transition-state theory on rev-vdW-DF2//r2SCAN+rVV10 (no better than guessing on published processes) run on clean (110) surface of molybdenum in comparison with amorphous SiO2 bearing 4.1 OH per square nanometer, initial uptake of Mo(C6H6)2 after the inhibitor aniline (100 Pa; a layer with a one-molecule gap in each cell wherever it stays), p_precursor = 10 Pa (remark: this method missed its lab check on sticking probabilities; first steps on ideal surfaces, not a film's selectivity; one patch of a glass that a learned potential made; the limits are for a further step that takes 1 s or no time; the slab has a lower form; this approach missed its lab check on selectivity; uptake on SiO2 may be too low) finished: log10 uptake-rate ratio, Mo(110) over SiO2, at 150 °C (lower bound) = 4.5, log10 uptake-rate ratio, Mo(110) over SiO2, at 250 °C (lower bound) = 4.5, log10 uptake-rate ratio, Mo(110) over SiO2, at 350 °C (lower bound) = 4.4, upper limit of log10 of the uptake rate on Mo(110) over that on SiO2 at 150 °C = 7.9, upper limit of log10 of the uptake rate on Mo(110) over that on SiO2 at 250 °C = 9.8, upper limit of log10 of the uptake rate on Mo(110) over that on SiO2 at 350 °C = 11.1